Crystal	System	Method	Length of the N–C bond [Å]	Length of the N–Si bond [Å]	Accepted H-bond length (H···acceptor, O donor) [Å]	Height above the topmost non-hydrogen atom of the adsorbate-free surface [Å]
α-cristobalite SiO2(101) with 4.9 single silanols per nm²	N atom (in a molecule with no bond to the surface; bonded to 2 C and Si; accepting an H bond from O; one of 2 alike) of intact adsorbed SiH2(NEt2)2, coverage 0.61 per nm²	r2SCAN+rVV10	1.47	1.74	1.93	2.0